First-principles data

second transition state in the aqueous cleavage of the Zn-O bond of Zn(OH)(H2O)2-OIn(OH)2(H2O) (a cluster model of an oxide of In, Ga, Zn or Sn, such as IGZO or ITO) by HF with H3O⁺, 3 further explicit waters, etchant at 1 mol/L, its parts already together, a path on which the metal first binds the new group; at this point: Zn-O breaks / B3LYP-D4/C-PCM / Zn–O distance to the leaving group: 2.875 Å / absolute value of the imaginary frequency: 72 1/cm
second intermediate in the aqueous cleavage of the Zn-O bond of Zn(OH)(H2O)2-OSn(OH)3 (a cluster model of an oxide of In, Ga, Zn or Sn, such as IGZO or ITO) by H2O2 (keeping its O-O bond), 3 further explicit waters, etchant at 1 mol/L, a path on which the metal first binds the new group; at this point: with the bond whole and a new group other than water on the metal / B3LYP-D4/C-PCM / Zn–O distance to the leaving group: 2.016 Å